At the PBEsol ΔSCF on r2SCAN+rVV10 geometries level, a surface Co atom (bonded to 9 Co, and to 2 C of the adsorbate; 0.1 Å above the adsorbate-free surface's top heavy atom; one of 3 alike) beside intact adsorbed thiophene on bare Co(0001) (coverage 1.19 per nm²) (remark: its lab check passed, but had no case like this; at best metastable, as a reacted form is lower; about the mean of a spin-split line) shows a core-level Co 2p3/2 binding-energy shift (relative to the substrate's own line) of -0.07 eV.